{"formula": "bare W(110) surface", "case": "reaction [C4H9S]* + Mo(PhEt)2 → [C4H9S]Mo(PhEt)* + PhEt (Mo(PhEt)2 = bis(ethylbenzene)molybdenum) at a full inhibitor layer of butanethiol (bound by BuSH → C4H9S* + ½ H2; 6.1 per nm²), less one molecule per cell,, 1.48 nm² supercell, gas pressure 10 Pa", "xc": "transition-state theory on optB88-vdW//r2SCAN+rVV10", "remark": "not checked against measurements; from a constrained structure, not a true saddle; the reference layer relaxed to a lower form; with estimated vibrations", "log10 of the first-order rate constant for reaction of the adsorbed species, in s⁻¹, at 250 °C": -40.5}
{"formula": "amorphous HfO2 surface bearing 6.7 OH groups per nm²", "case": "reaction C7H8N* + H* → toluidine at a full inhibitor layer of p-toluidine (bound by toluidine + OH* → C7H8N* + H2O; 4.2 per nm²), 1.19 nm² supercell", "xc": "HSE06-D3(BJ)//r2SCAN+rVV10", "remark": "r2SCAN+rVV10 missed its lab check on layers' densities and losses; one patch of a glass that a learned potential made", "activation energy [eV]": 0.67, "reaction energy ΔE, products in the adsorbed state [eV]": 0.33, "reaction energy with products at infinite separation [eV]": 1.51, "reaction energy for desorption of the gaseous product [eV]": 1.18}
{"formula": "bare (100) face of TiN", "case": "reaction Co(CO)3(NO) → O* + C3CoNO3* at a full inhibitor layer of aniline (bound by aniline → C6H6N* + ½ H2; 4.5 per nm²), 1.78 nm² supercell, gas pressure 10 Pa", "xc": "transition-state theory on optB88-vdW//r2SCAN+rVV10", "remark": "not checked against measurements; with estimated vibrations", "log10(r_net / s⁻¹) per site at 150 °C, competing reactions neglected": -23.5, "log10(r_net / s⁻¹) per site at 250 °C, competing reactions neglected": -19.5, "log10(r_net / s⁻¹) per site at 350 °C, competing reactions neglected": -16.7}
{"formula": "bare Mo(110)", "case": "reaction [C2H5S]* + Mo(CO)6 → [C2H5S]Mo(CO)5* + CO at a full inhibitor layer of ethanethiol (bound by EtSH → C2H5S* + ½ H2; 5.9 per nm²), less one molecule per cell,, 1.54 nm² cell, gas at 10 Pa", "xc": "transition-state theory on optB88-vdW//r2SCAN+rVV10", "remark": "not checked against measurements; from a constrained structure, not a true saddle; with estimated vibrations", "log10 of the first-order rate constant for reaction of the adsorbed species, in s⁻¹, at 250 °C": -0.2, "decadic logarithm of the reaction probability per incident molecule at 250 °C": -15.2}